First-principles data

crystal; system; method; remark; result
aqueous SiH(SiH3)F-SiH3 + H2O reaction assisted by H3PO4 (Si–Si cleavage in a cluster model of silicon); 3 further explicit waters, etchant at 1 mol/L, associative path; LC-ωPBE-D3(BJ)/SMD//B3LYP-D4; "this method missed its lab check; the change with temperature is unreliable"; "lg(k/s⁻¹) per bond from Eyring theory at 80 °C and c(etchant) = 1 mol/L -5.9; lg(k/s⁻¹) per bond from Eyring theory at 160 °C and c(etchant) = 1 mol/L -4.2"
aqueous cleavage of the Si-C bond of SiF3-C≡CH (a cluster model of a low-k film, as made or after a plasma) by water; 3 further explicit waters, in pure water, associative path; LC-ωPBE-D3(BJ)/SMD//B3LYP-D4; "this method missed its lab check; the change with temperature is unreliable"; "per-bond log10 TST rate (rate in s⁻¹) in water alone at T = 80 °C 0.0; per-bond log10 TST rate (rate in s⁻¹) in water alone at T = 160 °C 1.0"
Ge(GeH3)3-GeH3 + H2O + H3O⁺ in water, Ge-Ge bond cleavage by acid hydrolysis (cluster model of germanium); 3 further explicit waters, etchant at 1 mol/L, direct path with no adduct; ωB97M-V/C-PCM//B3LYP-D4; "this method missed its lab check; the change with temperature is unreliable; ωB97M-V's barriers for Ge and SiGe are far above those from measured etch rates"; "lg(k/s⁻¹) per bond from Eyring theory at 80 °C and c(etchant) = 1 mol/L -22.0; lg(k/s⁻¹) per bond from Eyring theory at 160 °C and c(etchant) = 1 mol/L -17.2"
wet-chemical Si-Ge bond oxidation in SiGe (Si(OH)3-GeH3 cluster) by aqueous H2O2 containing HF; 3 further explicit waters, etchant at 1 mol/L, its parts already together, multistep oxidation; LC-ωPBE-D3(BJ)/SMD//B3LYP-D4; "this method missed its lab check; the change with temperature is unreliable; ωB97M-V's barriers for Ge and SiGe are far above those from measured etch rates"; lg(k/s⁻¹) per bond from Eyring theory at 80 °C and c(preassociated etchant) = 1 mol/L -5.9
Ta-O bond breaking by OH⁻(aq) in Ta2O5 modeled as a TaO(OH)2-OTaO(OH)2 cluster; 2 further explicit waters, etchant at 1 mol/L, hydrolysis; ωB97M-V/C-PCM//B3LYP-D4; "this method missed its lab check; the change with temperature is unreliable; rough, as its top isn't a saddle; the metal has fewer neighbors than in many solids, so may react far more easily than its film; the metal may hold too few waters; ωB97M-V's barriers on metals are below measured ones; forms with a further bridge, which can be much lower, were left out"; lg(k/s⁻¹) per bond from Eyring theory at 80 °C and c(etchant) = 1 mol/L 3.2
wet-etch step in which H3PO4 in water breaks the Si-O bond of the SiO2 cluster model Si(OSiH3)(OH)2-OSiH3; 4 further explicit waters, etchant at 1 mol/L, associative path; ωB97M-V/C-PCM//B3LYP-D4; "this method missed its lab check; the change with temperature is unreliable"; "lg(k/s⁻¹) per bond from Eyring theory at 80 °C and c(etchant) = 1 mol/L 0.2; lg(k/s⁻¹) per bond from Eyring theory at 160 °C and c(etchant) = 1 mol/L 0.3"
the aqueous cleavage of the Ge-F bond of Ge(OH)3-F by F⁻; 3 further explicit waters, etchant at 1 mol/L, associative path; r2SCAN-D4/SMD//B3LYP-D4; "this method missed its lab check; the change with temperature is unreliable"; lg(k/s⁻¹) per bond from Eyring theory at 80 °C and c(etchant) = 1 mol/L 8.2
breaking of the silicon–silicon bond in SiF3-Si(SiH3)(GeH3)2 (a molecular model of SiGe) by the HF2⁻ ion in water; 3 further explicit waters, etchant at 1 mol/L, associative path; r2SCAN-D4/SMD//B3LYP-D4; "this method missed its lab check; the change with temperature is unreliable; a lower path may exist"; lg(k/s⁻¹) per bond from Eyring theory at 80 °C and c(etchant) = 1 mol/L 8.5
aqueous Si-Si bond oxidation with H2O2 as the oxidant in the SiF3-Si(SiH3)(GeH3)2 cluster used to model SiGe; 3 further explicit waters, etchant at 1 mol/L, multistep oxidation; r2SCAN-D4/SMD//B3LYP-D4; "this method missed its lab check; the change with temperature is unreliable"; lg(k/s⁻¹) per bond from Eyring theory at 80 °C and c(etchant) = 1 mol/L 7.0
Si–Si bond cleavage by water in the Si cluster model Si(SiH3)F2-SiH3 in the aqueous phase; 1 further explicit water, in pure water, direct path with no adduct; DLPNO-CCSD(T)/CBS//B3LYP-D4 plus ωB97M-V/SMD solvation; "this method missed its lab check; the change with temperature is unreliable"; "per-bond log10 TST rate (rate in s⁻¹) in water alone at T = 80 °C -6.2; per-bond log10 TST rate (rate in s⁻¹) in water alone at T = 160 °C -4.0"
the aqueous cleavage of the Si-Si bond of SiH(OSiH3)(SiH3)-SiH3 (a cluster model of silicon's native oxide) by acid hydrolysis with H3O⁺; 3 further explicit waters, etchant at 1 mol/L, direct path with no adduct; PBE0-D3(BJ)/SMD//B3LYP-D4; "this method missed its lab check; the change with temperature is unreliable; probably too high, as the hydronium must stay beside the bond"; "lg(k/s⁻¹) per bond from Eyring theory at 80 °C and c(etchant) = 1 mol/L -12.7; lg(k/s⁻¹) per bond from Eyring theory at 160 °C and c(etchant) = 1 mol/L -9.9"
the aqueous cleavage of the Si-N bond of Si(OSi(OH)3)(OH)2-NHSiH3 (a cluster model of nitride with silica on it) by HF2⁻ with NH4⁺; 3 further explicit waters, etchant at 1 mol/L, its parts already together, associative path; PBE0-D3(BJ)/SMD//B3LYP-D4; "this method missed its lab check; the change with temperature is unreliable; ωB97M-V's Si-N barriers are far below those from measured etch rates"; lg(k/s⁻¹) per bond from Eyring theory at 80 °C and c(preassociated etchant) = 1 mol/L 4.9